Simulation summary

r²SCAN predicts that the (110) facet of ordered AgInTe0.5Se1.5 (C2, no. 5) has a surface energy σ of 0.32 J/m2.
r2SCAN+rVV10 predicts that the (210) facet of ordered Mg0.2Zn0.8Se (I-4, no. 82) has a surface energy σ of 0.56 J/m2.
r2SCAN+rVV10 predicts that the (10-1) surface of MnGa3(NO2)4(NO3)16 (P1) (remark: perhaps lowered by a distortion) has a surface energy σ of 0.25 J/m2.
r²SCAN predicts that the (01-12) facet of Y2Co3Si (R-3m, no. 166) has a surface energy σ of 1.49 J/m2.
r²SCAN gives the (110) surface of LuAg16In7B8S32 (I-4) a surface energy σ of 0.37 J/m2.
r²SCAN predicts that the (010) facet of Ca2HfO4 (Pbca, no. 61) has a surface energy σ of 1.22 J/m2.
r²SCAN predicts that the (101) facet of Zr2V3Si4 (P21/c, no. 14) has a surface energy σ of 2.49 J/m2.
r²SCAN predicts that the (100) facet of Mn4Ni15Ga (P4/mmm, no. 123) has a surface energy σ of 2.41 J/m2.
r²SCAN gives the (10-10) facet of BaAg2Al3 (P6/mmm, no. 191) a surface energy σ of 0.75 J/m2.
r²SCAN predicts that the (213) facet of PdCd3 (I4/mmm, no. 139) has a surface energy σ of 0.83 J/m2.
r2SCAN+rVV10 gives the (10-11) facet of Sc3SiN2 (P63/mmc, no. 194) a surface energy σ of 1.86 J/m2.
r²SCAN predicts that the (110) facet of Fe3Co4 (I4/mmm, no. 139) has a surface energy σ of 2.69 J/m2.
r²SCAN gives the (001) facet of stannite Cu2CdSnS4 a surface energy σ of 0.33 J/m2.
r²SCAN gives the (0001) facet of hcp Hf (P63/mmc, no. 194) a surface energy σ of 1.95 J/m2.
r2SCAN+rVV10 predicts that the (110) facet of Ag8In7ZrTe8Se8 (C2, no. 5) has a surface energy σ of 0.38 J/m2.
r²SCAN predicts that the (0001) facet of SrBe3O4 (P-62c, no. 190) has a surface energy σ of 0.96 J/m2.